Simulation summary

Q: What does HSE06 (partly with r²SCAN force constants) + T-matrix and Boltzmann transport give for As on the Sn site (As<sub>Sn</sub>) in cassiterite (SnO<sub>2</sub>) (charge state +1, free-carrier scattering neglected, directionally averaged) (remark: the same calculation in r2SCAN missed its lab check on dopants that give free carriers; the defect's scattering is probably a little low)?
A: The threshold defect concentration (lowering the lattice thermal conductivity at 300 K by 10%) is 6.3e+19 cm⁻³.

Q: What does r²SCAN + T-matrix and Boltzmann transport give for C on the N site (C<sub>N</sub>) in AlN (aluminum nitride) (charge state -1, free-carrier scattering neglected, directionally averaged) (remark: this method missed its lab check on dopants that give free carriers; the defect's scattering is probably a little low; the change in the bonds probably reaches beyond the atoms calculated)?
A: The threshold defect concentration (lowering the lattice thermal conductivity at 300 K by 10%) is 7.9e+19 cm⁻³.

Q: What does r²SCAN + T-matrix and Boltzmann transport give for In on Mg's site in MgO in Fm-3m (charge +1, no free-carrier scattering) (remark: this method missed its lab check on dopants that give free carriers; the defect's scattering is probably a little low)?
A: The threshold defect concentration (lowering the lattice thermal conductivity at 300 K by 10%) is 2.6e+19 cm⁻³ and the threshold defect concentration (lowering the lattice thermal conductivity at 300 K by 50%) is 4.4e+20 cm⁻³.

Task: estimate the HSE06 (partly with r²SCAN force constants) + T-matrix and Boltzmann transport result for Ru on the Si site (Ru<sub>Si</sub>) in zinc-blende Ge<sub>0.5</sub>Si<sub>0.5</sub> (ordered host, defect in charge state 0) (remark: the same calculation in r2SCAN missed its lab check; from a small supercell, whose images affect the defect strongly; the real, disordered material conducts heat much less well).
Answer: threshold defect concentration (lowering the lattice thermal conductivity at 300 K by 10%) 2.8e+18 cm⁻³ and threshold defect concentration (lowering the lattice thermal conductivity at 300 K by 50%) 5.9e+19 cm⁻³

Q: What does HSE06 (partly with r²SCAN force constants) + T-matrix and Boltzmann transport give for a H interstitial (H<sub>i</sub>) in 3C-SiC in F-43m (defects of charge -1, ignoring scattering from mobile carriers) (remark: the same calculation in r2SCAN missed its lab check on dopants that give free carriers; the defect's scattering is probably a little low; may not be converged in the phonon mesh)?
A: The threshold defect concentration (lowering the lattice thermal conductivity at 300 K by 10%) is 1e+19 cm⁻³ and the threshold defect concentration (lowering the lattice thermal conductivity at 300 K by 50%) is 2.7e+20 cm⁻³.

Q: What does PBEsol (partly with r²SCAN force constants) + T-matrix and Boltzmann transport give for Cr on Ga's site in β-Ga2O3 in C2/m (octahedral Ga site, neutral, 3 unpaired electrons, averaged over directions) (remark: the same calculation in r2SCAN missed its lab check; leaves out scattering by the defect's spin or reorientation)?
A: The threshold defect concentration (lowering the lattice thermal conductivity at 300 K by 10%) is 4.8e+20 cm⁻³.

Q: What does PBEsol (partly with r²SCAN force constants) + T-matrix and Boltzmann transport give for Se on P's site in zinc-blende InP in F-43m (charge +1, no free-carrier scattering) (remark: the same calculation in r2SCAN missed its lab check on dopants that give free carriers; the defect's scattering is probably a little low)?
A: The threshold defect concentration (lowering the lattice thermal conductivity at 300 K by 10%) is 7.3e+18 cm⁻³ and the threshold defect concentration (lowering the lattice thermal conductivity at 300 K by 50%) is 1.6e+20 cm⁻³.

Q: What does HSE06 (partly with r²SCAN force constants) + T-matrix and Boltzmann transport give for H on the O site (H<sub>O</sub>) in ZnInGaO<sub>4</sub> (zinc indium gallium oxide) in R3m (ordered structure, O site coordinated by 1 Ga and 3 Zn, +1 charge state, electron-phonon scattering neglected, directionally averaged) (remark: the same calculation in r2SCAN missed its lab check on dopants that give free carriers; the defect's scattering is probably a little low; the real, disordered material conducts heat much less well)?
A: The threshold defect concentration (lowering the lattice thermal conductivity at 300 K by 10%) is 4.1e+19 cm⁻³.

Task: estimate the HSE06 (partly with r²SCAN force constants) + T-matrix and Boltzmann transport result for an O interstitial (O<sub>i</sub>) in BN in F-43m (defects of charge -2, ignoring scattering from mobile carriers) (remark: the same calculation in r2SCAN missed its lab check on dopants that give free carriers; the defect's scattering is probably a little low).
Answer: threshold defect concentration (lowering the lattice thermal conductivity at 300 K by 10%) 3e+18 cm⁻³ and threshold defect concentration (lowering the lattice thermal conductivity at 300 K by 50%) 4.3e+19 cm⁻³

Task: estimate the HSE06 (partly with r²SCAN force constants) + T-matrix and Boltzmann transport result for Si on the Be site (Si<sub>Be</sub>) in wurtzite BeO (charge state +2, free-carrier scattering neglected, directionally averaged) (remark: the same calculation in r2SCAN missed its lab check on dopants that give free carriers; the defect's scattering is probably a little low).
Answer: threshold defect concentration (lowering the lattice thermal conductivity at 300 K by 10%) 9.1e+18 cm⁻³ and threshold defect concentration (lowering the lattice thermal conductivity at 300 K by 50%) 1.2e+20 cm⁻³

Task: estimate the PBEsol (partly with r²SCAN force constants) + T-matrix and Boltzmann transport result for interstitial F in zinc-blende GaAs in F-43m (charge -1, no free-carrier scattering) (remark: the same calculation in r2SCAN missed its lab check on dopants that give free carriers; the defect's scattering is probably a little low).
Answer: threshold defect concentration (lowering the lattice thermal conductivity at 300 K by 10%) 7.6e+18 cm⁻³ and threshold defect concentration (lowering the lattice thermal conductivity at 300 K by 50%) 1.9e+20 cm⁻³

Task: estimate the r²SCAN + T-matrix and Boltzmann transport result for a Zn interstitial (Zn<sub>i</sub>) in cubic diamond (C) (neutral charge state) (remark: this method missed its lab check).
Answer: threshold defect concentration (lowering the lattice thermal conductivity at 300 K by 10%) 9.1e+17 cm⁻³ and threshold defect concentration (lowering the lattice thermal conductivity at 300 K by 50%) 1.3e+19 cm⁻³

Task: estimate the r²SCAN + T-matrix and Boltzmann transport result for C on the N site (C<sub>N</sub>) in β-Si<sub>3</sub>N<sub>4</sub> (isotropic average, defects of charge -1 at the N(2c) site on the C<sub>3</sub> axis, excluding scattering by free carriers) (remark: this method missed its lab check on dopants that give free carriers; the defect's scattering is probably a little low; the change in the bonds probably reaches beyond the atoms calculated; this method makes the pure crystal's conductivity far too high; a defect's relative effect may be much too large).
Answer: threshold defect concentration (lowering the lattice thermal conductivity at 300 K by 10%) 8.1e+19 cm⁻³

Task: estimate the r²SCAN + T-matrix and Boltzmann transport result for P on the N site (P<sub>N</sub>) in GaN (gallium nitride) (direction-averaged value for charge-neutral defects) (remark: this method missed its lab check).
Answer: threshold defect concentration (lowering the lattice thermal conductivity at 300 K by 10%) 1.8e+19 cm⁻³ and threshold defect concentration (lowering the lattice thermal conductivity at 300 K by 50%) 3.1e+20 cm⁻³

Task: estimate the PBEsol (partly with r²SCAN force constants) + T-matrix and Boltzmann transport result for In on the Al site (In<sub>Al</sub>) in α-Al<sub>2</sub>O<sub>3</sub> in R-3c (orientational average, In in an off-center position, net defect charge -2, free-carrier scattering omitted) (remark: the same calculation in r2SCAN missed its lab check on dopants that give free carriers; the defect's scattering is probably a little low; may not be converged in the phonon mesh).
Answer: threshold defect concentration (lowering the lattice thermal conductivity at 300 K by 10%) 1.4e+19 cm⁻³ and threshold defect concentration (lowering the lattice thermal conductivity at 300 K by 50%) 2.3e+20 cm⁻³